RbSnBr₃ (rubidium tin bromide) (space group Pm-3m, no. 221), +1% biaxial strain in the (111) plane, other dimensions held
functional: GW (G₀W₀@PBE)
calculated VBM–CBM gap: 1.33 eV

MgCd2ZnO4 (space group Pm), +3% uniaxial strain along [001]
functional: HSE06@PBE
calculated VBM–CBM gap: 2.02 eV

B₂CS (space group P3m1, no. 156)
functional: DFT (PBE)
calculated VBM–CBM gap: 1.33 eV

CaI₂ (calcium iodide) (space group Pnnm, no. 58)
functional: DFT (LDA)
calculated VBM–CBM gap: 3.05 eV
experiment: CaI2 (P-3m1): band gap 6.0 eV